Computed values

Li2EuPb (space group Fm-3m) | r2SCAN+rVV10 (remark: the magnetic order is undecided) | largest local moment: 6.91 μ_B | saturation magnetization: 0.00 T | abs(P(EF)): 0.0 % | energy by which FM order is favored over the best competing order: -3 meV per magnetic atom
KTcBr5 (space group C2/m) | r2SCAN+rVV10 (remark: the magnetic order is undecided) | largest local moment: 2.17 μ_B | saturation magnetization: 0.17 T | abs(P(EF)): 96 % | energy by which FM order is favored over the best competing order: 0.0 meV per magnetic atom
MoReOs (space group Ama2) | r2SCAN meta-GGA | density: 17.68 g/cc | ΔE vs. competing phases: 163 meV atom⁻¹ | E_coh per atom: 7.00 eV/atom | D(EF): 0.98 per eV per atom
MnMo2O7 (space group R-3), species: H2O | r2SCAN+U | exothermicity of the H2O uptake reaction: 0.64 eV per molecule | gravimetric H2O uptake in the first step: 0.0 %
NaCrO2 (space group R3m) | r2SCAN+U | density: 4.31 g/cc | ΔE vs. competing phases: 44 meV atom⁻¹
CsRbS (space group Pnma) | HSE06 hybrid DFT | calculated smallest direct gap: 3.32 eV
Zr2P (space group Pnma) | r2SCAN meta-GGA | ΔEf: -1.2 eV/atom
NiPSe3 (space group C2/m) | r2SCAN+rVV10 | density: 5.05 g/cc | E_coh per atom: 3.59 eV/atom
TlBS3 (space group P21/c) | r2SCAN+rVV10 | net magnetic moment μ: 0.0 μB per atom
Rh16Sn6Si7 (space group Fm-3m) | r2SCAN meta-GGA | calculated electronic band gap: 0.0 eV
half-Heusler TaCoSb | r2SCAN meta-GGA | density: 11.54 g/cc | ΔE vs. competing phases: 214 meV atom⁻¹ | E_coh per atom: 5.16 eV/atom | D(EF): 0.95 per eV per atom
CsRbSe (space group R-3m) | r2SCAN+rVV10 | ΔEf: -1.3 eV/atom